Task: estimate the HSE06 result for a (10-10) film of Mg-Eu compound Mg2Eu (≈11 Å thick, Eu → Ca substitution at the outermost Eu sites).
Answer: magnetization M 1.28 μB/atom

Task: estimate the r2SCAN result for the (100) surface of CoPt2Ni [I4/mmm] (5.7 Å film).
Answer: magnetization M 1.02 μB/atom

Task: estimate the SCAN+rVV10 result for Tl2VClF5 [I4mm].
Answer: magnetization M 0.11 μB/atom

Task: estimate the HISS result for the (11-20) surface of FeCo3 [R-3m] (6.2 Å film).
Answer: magnetization M 2.25 μB/atom

Task: estimate the r2SCAN result for the (11-20) surface of V2CoNi2Si4 [P3m1] (3.8 Å film).
Answer: magnetization M 0.60 μB/atom

Task: estimate the vdW-DF-C09 result for the (001) face of Mn-Pd compound MnPd4 [I4/m] (thickness t = 3.9 Å) (remark: not the ground state).
Answer: magnetization M 0.96 μB/atom

Q: What does r2SCAN give for the (101) face of Mn2FeB2 (manganese iron boride) [P4/mbm] (thickness t = 6.4 Å)?
A: The magnetization M is 1.48 μB/atom.

Task: estimate the r2SCAN result for the (11-20) face of Co-Ag-Cu compound CoAgCu2 [R3m] (thickness t = 6.5 Å).
Answer: magnetization M 0.48 μB/atom

Q: What does r2SCAN-L give for KLaYMnO5 [Imm2]?
A: The magnetization M is 0.44 μB/atom.

Task: estimate the PBEsol result for the (110) face of Mn3IrSi (manganese iridium silicide) [P2_13] (thickness t = 8.8 Å) (remark: doubtful).
Answer: magnetization M 1.04 μB/atom

Q: What does r2SCAN give for PdFeTe2 [P-3m1]?
A: The magnetization M is 0.74 μB/atom.

Task: estimate the HSE06 result for FeNb2S6 (iron niobium sulfide) [C2/m].
Answer: magnetization M 0.21 μB/atom

Q: What does r2SCAN give for the (10-10) face of Ta-V-Fe compound Ta2VFe3 [P6_3/mmc] (thickness t = 8.4 Å) (remark: doubtful)?
A: The magnetization M is 0.87 μB/atom.

Task: estimate the v2-sregTM result for NdRhSi3 (neodymium rhodium silicide) [I4mm].
Answer: magnetization M 0.63 μB/atom

Task: estimate the r2SCAN+SOC result for CrB-type NdPt.
Answer: magnetization M 1.68 μB/atom

Task: estimate the r2SCAN result for the (11-20) face of Co-Ni-Cu compound CoNi4Cu3 [P3m1] (thickness t = 3.7 Å).
Answer: magnetization M 0.66 μB/atom

Q: What does PBEsol give for a (100) film of Pd-Cu compound Pd7Cu5 (~7 Å slab cut parallel to {10-10} of the hexagonal parent structure, with Ni occupying the outermost Cu sites)?
A: The magnetization M is 0.17 μB/atom.

Task: estimate the HSE06 result for the (100) face of Mn-Pd-Ni-Ga compound MnPdNiGa [I-4m2] (thickness t = 9.5 Å).
Answer: magnetization M 1.26 μB/atom

Task: estimate the PBEsol result for Fe2NiAs (iron nickel arsenide) [I-4].
Answer: magnetization M 1.00 μB/atom

Q: What does PBEsol give for the (10-10) face of TaCrGe (tantalum chromium germanide) [P-62m] (thickness t = 11.6 Å)?
A: The magnetization M is 0.24 μB/atom.

Task: estimate the r2SCAN result for the (110) face of Hf-Fe-Ir-Ga compound HfFeIrGa [F-43m] (thickness t = 6.5 Å).
Answer: magnetization M 0.48 μB/atom

Q: What does HSE06 give for the (100) surface of CoPd2 [C2/m] (9.7 Å film)?
A: The magnetization M is 0.95 μB/atom.

Task: estimate the WC result for the Ni-Cu-Au compound Ni5Cu2Au2 [Immm].
Answer: magnetization M 0.22 μB/atom

Q: What does r2SCAN give for the (110) face of IrCoGe2 (iridium cobalt germanide) [P4/mmm] (thickness t = 4.1 Å)?
A: The magnetization M is 0.39 μB/atom.

Task: estimate the HSE06 result for the (10-11) face of Ni-Zn compound Ni4Zn [R-3m] (thickness t = 8.6 Å) (remark: doubtful: the cells may be in different spin or electronic states, so their differences needn't come from the stated change).
Answer: magnetization M 0.64 μB/atom

Q: What does r2SCAN+D3(BJ) give for the (100) face of ZnVO3 (zinc vanadium oxide) [Pnma] (thickness t = 5.1 Å)?
A: The magnetization M is 0.20 μB/atom.

Task: estimate the r2SCAN+rVV10 result for the (110) face of Fe-Ni compound FeNi2 [I4/mmm] (thickness t = 7.0 Å).
Answer: magnetization M 1.47 μB/atom

Task: estimate the r2SCAN result for the (100) face of BaCo2Ge2 (barium cobalt germanide) [I4/mmm] (thickness t = 4.0 Å) (remark: doubtful).
Answer: magnetization M 0.33 μB/atom

Q: What does v2-sregTM give for the Co-Al compound CoAl5 [P-3m1]?
A: The magnetization M is 0.12 μB/atom.

Task: estimate the LDA result for the (100) surface of UAsS [P4/nmm] (9.5 Å film).
Answer: magnetization M 0.74 μB/atom

Q: What does HSE06 give for HfCr3Zn2N2 (hafnium chromium zinc nitride) [Cm]?
A: The magnetization M is 0.97 μB/atom.

Q: What does MS-B86bl give for Cu2MoCl6 (copper molybdenum chloride) [R-3]?
A: The magnetization M is 0.22 μB/atom.